{"formula": "zinc-blende ZnS(110), with one H2S for each top Zn, a third of them split into SH and H", "case": "etch step *Zn + *SH + HF(g) + H2O(g) → *Zn-F + H2O(g) + H2S(g) (HF turning SH into H2S, with H2O as the proton's relay), 1.22 nm² cell", "xc": "HSE06-D3(BJ)//r²SCAN+rVV10", "remark": "not checked against measurements; the reference surface relaxed to a lower form", "combined adsorption energy of the two reactant molecules before reaction (negative = exothermic) [eV]": -1.10, "reaction energy ΔE = E(separated products) − E(separated reactants), best site found [eV]": 0.37}
{"formula": "HfO2/SiO2 dielectric stack on the (001) surface of Si0.75Ge0.25 constrained in plane to the Si lattice constant", "case": "added F atom (bonded to 2 Si at 1.78 to 1.81 Å with an angle of 157°; at the Si0.75Ge0.25/SiO2 interface at the channel's upper face) at an O vacancy with added F (charge +1; at the Si0.75Ge0.25/SiO2 interface at the channel's upper face) in a stack", "xc": "r²SCAN ΔSCF on HSE06 geometries", "remark": "atoms' shifts narrowly missed their lab check; one small model of the interface; the alloy is an ordered stand-in; a final state kept from drawing electrons into an empty level", "fluorine 1s core-electron binding energy (ref. Si0.75Ge0.25 VBM, single-line experimental calibration) [eV]": 688.04}
{"formula": "Si0.5Ge0.5(100)-(2×1), with one Cl on each dimer atom", "case": "one impact of a neutral 25 eV Ar atom, incident along the normal, on a line that passes 0.53 Å from Cl 2.0 Å above the top and 1.22 Å from Ge at the top, slab at 0 K, at the moment of the greatest force on the projectile", "xc": "r²SCAN molecular dynamics", "remark": "the slab is thin for this impact; one trajectory, not a mean", "depth of the impinging particle referenced to the topmost atom of the host (positive downwards) [Å]": -3.23}
{"formula": "wurtzite GaN", "sg": "P63mc", "case": "Ca on Ga's site next to interstitial F, charge -2, atom: F with 5 Ga at 1.99 to 2.59 Å, 1 Ca at 2.08 Å and 6 N at 2.33 to 2.56 Å, part of the defect", "xc": "PBEsol ΔSCF on r²SCAN geometries", "remark": "such values missed their lab check, which had only other elements", "F 1s core-level shift with respect to F_N in the +2 charge state [eV]": -3.92}
{"formula": "Co(0001) (clean surface)", "case": "C atom (bonded to H, 2 C and Ru; one of 4 alike) of intact adsorbed tricarbonyl(1,3-cyclohexadiene)ruthenium, θ = 1.19 nm⁻²", "xc": "PBEsol ΔSCF on r²SCAN+rVV10 geometries", "remark": "its lab check passed, but had no case like this", "EB(C 1s) (EF = 0, calibrated to one experimental line) [eV]": 284.13}
{"formula": "gaseous InH(OH)2", "case": "name: hydridodihydroxoindium", "xc": "binary-encounter-Bethe (BEB) theory on G0W0 levels//ωB97X-D3(BJ)", "remark": "not checked against measurements", "σ_ion (total, electron impact, 100 eV) [Å²]": 8.81, "σ_ion (total, electron impact, 200 eV) [Å²]": 7.59, "σ_ion (total, electron impact, 500 eV) [Å²]": 4.81, "σ_ion (total, electron impact, 1000 eV) [Å²]": 3.02}
{"formula": "borosilicate glass with four B to 15 Si (modelled as Si30B8O72)", "case": "reaction B-O + HCl → B-Cl + H-O of one molecule with one B-O bond, at one 1.37 Å bond picked as typical, with the attacked B bonded to 3 O, and the leaving O to 1 B and 1 Si at an angle of 131° to the bond, in the product", "xc": "r²SCAN+rVV10", "remark": "the glass is a bond-switching model", "Bader charge on the attacked B atom [e]": 2.32, "Bader charge on the leaving O atom [e]": -1.46, "QTAIM charge of the molecule's Cl atom [e]": -0.72, "partial charge (Bader) on the transferred H [e]": 0.66}
{"formula": "earliest intermediate of aqueous HF/H3O⁺ cleavage of the Si-N bond of the silicon nitride cluster SiF3-NHSi(NH2)3", "case": "3 further explicit waters, etchant at 1 mol/L, its parts already together, associative path; at this point: adduct", "xc": "B3LYP-D4/C-PCM", "length of the Si–N bond to the leaving group [Å]": 1.732}
{"formula": "4H-carborundum", "sg": "P63mc", "case": "antisite C on the Si sublattice complexed with a F substitutional on C (CSi–FC), 4H polytype, charge +2, spin 1/2, on the hexagonal site of Si and the quasi-cubic site of C, about Cs symmetry, nucleus: C with 1 C at 1.56 Å and 3 Si at 1.92 to 1.94 Å, 1.56 Å from the atom with the most spin, mean of 2 alike", "xc": "r²SCAN on HSE06 geometries", "net spin within the atom's Voronoi cell [electrons]": 0.011}
{"formula": "hydroxylated wurtzite ZnO(10-10), with 3.0 terminal OH, 3.0 bridging OH and 3.0 H2O per nm²", "case": "reaction O-H* + GaMe3 → O-GaMe2* + CH4 (first ligand exchange), 1.34 nm² cell", "xc": "transition-state theory on r²SCAN+rVV10", "remark": "this method missed its lab check on barriers", "log k (base 10, s⁻¹) referenced to the adsorbed state, T = 400 °C": 8.5}
{"formula": "Cu(100) (clean surface)", "case": "Si atom (in ClH2Si; bonded to 2 H and Cl, and to 4 Cu of the surface) of the adsorbed product of the step SiH2Cl2 → SiH2Cl* + Cl*, θ = 0.99 nm⁻²", "xc": "r²SCAN ΔSCF on r²SCAN+rVV10 geometries", "remark": "its lab check passed, but had no case like this; the product may have lower forms", "EB(Si 2p3/2) (EF = 0, calibrated to one experimental line) [eV]": 100.52}
{"formula": "the aqueous oxidation of the Si-Si bond of SiF-Si at a corner of a ten-atom cage cut from silicon and capped with H, as on a (111) face (a cluster model of silicon) by H2O2 with NH3", "case": "3 further explicit waters, etchant at 1 mol/L, its parts already together, multistep oxidation", "xc": "r²SCAN-D4/SMD//B3LYP-D4", "remark": "this method missed its lab check", "G_rel of the reactant complex (RC) at 25 °C, with the infinitely separated reactants set to zero [kJ mol⁻¹]": 28.6, "Gibbs energy of activation for TS1 measured from the separated reactants (Si-O formation and H transfer, 25 °C) [kJ mol⁻¹]": 34.3, "ΔGIM relative to the sum of the isolated reactants (adduct intermediate, T = 25 °C) [kJ mol⁻¹]": 18.4, "relative Gibbs energy of TS2 at 25 °C (forming Si-O, breaking Si-Si and O-O, transferring H, separated reactants = 0) [kJ mol⁻¹]": 1.1, "relative Gibbs energy of the post-reaction complex (25 °C, separated reactants as zero) [kJ mol⁻¹]": -474.6}
{"formula": "hexagonal lanthanum sesquioxide", "case": "N substitutional on O complexed with a Si substitutional on La (NO–SiLa), charge -1, spin 1/2, on the O site with 4 La at a mean 2.39 Å, about C1 symmetry, nucleus: La with 7 O at 2.41 to 2.94 Å, with the most spin", "xc": "HSE", "remark": "this charge is never the stable one; the cell is far too small for this state", "net spin within the atom's Voronoi cell [electrons]": 0.130, "atomic s spin population ρs (PAW sphere) [electrons]": 0.002, "p-orbital spin population in the atom's PAW sphere [electrons]": 0.006, "integrated d spin density inside the atomic PAW sphere [electrons]": 0.048, "f-projected spin magnetization within the atom's PAW sphere [electrons]": 0.011}
{"formula": "reaction Mo(PhEt)2* → Mo(cyclo[C(CHCH3)CHCHCHCHCH])(PhEt)* + H* on Mo(321) precovered with 9.0 NH per nm²", "case": "1.67 nm² cell, PhEt: ethylbenzene", "xc": "harmonic transition-state theory on RPBE//rev-vdW-DF2", "remark": "the layer rearranges into a higher form than its reference, and a lower one may exist; the search may have missed a lower arrangement of the layer; may be too fast, as any rise to the separated fragments isn't counted", "log10 of the reactive sticking coefficient at 300 °C, neglecting site blocking by the layer": -44.6}
{"formula": "oxygen vacancy near the interface between amorphous Al2O3 and ZnO(11-20)", "case": "5.3 Å from interface 1 in a-Al2O3, coordinated by 3 Al", "xc": "HSE", "remark": "one site in one model; one charge is only metastable; includes a wider rearrangement of the stack; not converged with the cell's size; a lower structure may be missing; this method missed its lab check; includes rebonding", "mass-weighted distortion ΔQ (+2/0) [amu^½ Å]": 17.5}
{"formula": "rhombohedral yttrium oxide fluoride", "case": "C substitutional on Y (CY)", "xc": "HSE", "remark": "the carriers may be the host's own; a charge may not be stable; a further charge may be stable; this method missed its lab check", "lowest value of q among the stable charge states [e]": -5}
{"formula": "bare (-111) surface of monoclinic HfO2", "case": "reaction SiH3(NiPr2) → SiH3* + NiPr2* (dissociative adsorption), lateral cell size 1.31 nm²", "xc": "r²SCAN+rVV10", "newly formed Si–O bond distance in the final state [Å]": 1.65, "newly formed N–Hf bond distance in the final state [Å]": 2.16}
{"formula": "aqueous cleavage of the Si-O bond of SiF-O at a corner of the prism Si6O9, on the edge between its two triangles, whose other corners bear H (a cluster model of SiO2) by HF", "case": "explicit solvation by 3 further H2O, 1 mol dm⁻³ etchant, by an associative mechanism", "xc": "ωB97M-V/SMD//B3LYP-D4", "remark": "this method missed its lab check", "gas-phase electronic contribution to the activation free energy at 25 °C [kJ mol⁻¹]": 63.5, "implicit solvation contribution to the free energy barrier at 25 °C [kJ mol⁻¹]": -67.5, "vibrational zero-point term in the activation Gibbs energy at T = 25 °C [kJ mol⁻¹]": 3.6, "thermal enthalpy term in the activation free energy at 25 °C [kJ mol⁻¹]": 2.8, "−TΔS‡ at 25 °C [kJ mol⁻¹]": 47.7}
{"formula": "Ge (germanium)", "case": "Mn interstitial (Mn_i), at the measured lattice, charge +1, spin 2, about C3v symmetry, nucleus: Ge with 4 Ge at 2.44 to 2.45 Å, 6.32 Å from the atom with the most spin, mean of 6 alike", "xc": "r²SCAN on HSE06 geometries", "net spin within the atom's Voronoi cell [electrons]": -0.003}
{"formula": "Nb2N (niobium subnitride)", "sg": "P-31m", "case": "In interstitial (In_i)", "xc": "PBEsol on r²SCAN geometries", "remark": "not checked against measurements; a lower, disordered structure isn't counted; it pushes an atom of N off its site", "In defect formation energy (reference: elemental bulk In) [eV]": 8.64}
{"formula": "HI adsorbed on Al/Cu-terminated θ-CuAl2(101)", "xc": "RPBE//rev-vdW-DF2", "remark": "the same calculation in rev-vdW-DF2 missed its lab check; some starts fell apart, so it may be short-lived", "energy of adsorption (negative = exothermic) [eV]": 0.07}
{"formula": "amorphous In-Ga-Zn oxide (In:Ga:Zn = 3:2:1)", "case": "O atom (bonded to 4 In; 2.88 Å from the defect) at an O vacancy holding one H (charge -1; as H on metal; the missing O was bonded to 3 In; nearest metals In at 1.9 Å, In at 2.0 Å, In at 2.4 Å, In at 3.0 Å and Ga at 3.5 Å)", "xc": "HSE06 on r²SCAN geometries", "remark": "such values missed their lab check; a learned potential made the glass; metals trap two of the electrons, and in HSE06 such forms are almost never as stable as charge +1", "C_Q(¹⁷O) [MHz]": -3.14}
{"formula": "wet-etch step in which aqueous H2PO4⁻ breaks the Zr-O bond of the ZrO2 cluster model Zr(OH)3-OZr(OH)3", "case": "3 additional explicit water molecules, 1 M etchant, pathway in which the metal first binds the incoming group", "xc": "ωB97M-V/SMD//B3LYP-D4", "remark": "this method missed its lab check; the metal has fewer neighbors than in many solids, so may react far more easily than its film; the metal may hold too few waters; ωB97M-V's barriers on metals are below measured ones; forms with a further bridge, which can be much lower, were left out", "gas-phase electronic contribution to the activation free energy at 25 °C [kJ mol⁻¹]": 25.5, "implicit solvation contribution to the free energy barrier at 25 °C [kJ mol⁻¹]": 32.2, "vibrational zero-point term in the activation Gibbs energy at T = 25 °C [kJ mol⁻¹]": -8.7, "thermal enthalpy term in the activation free energy at 25 °C [kJ mol⁻¹]": 0.3, "−TΔS‡ at 25 °C [kJ mol⁻¹]": -3.1}
{"formula": "reaction TiCpCl3* → TiCl3* + (Cp)* on Al-terminated Al3Ti(110) precovered with 17.1 Al per nm²", "case": "lateral cell area: 1.4 nm²", "xc": "rev-vdW-DF2", "remark": "the barrier may be too high, as the path starts above the reactants' lowest state; DFT didn't follow the whole path", "Ti–C distance in the transition state, breaking bond [Å]": 2.18, "abs(ν_imag) at the TS, rigid slab [1/cm]": 41, "net adsorbate charge at the transition state from Bader analysis [e]": -0.75, "zero-point vibrational energy correction to the forward reaction barrier [eV]": -0.08}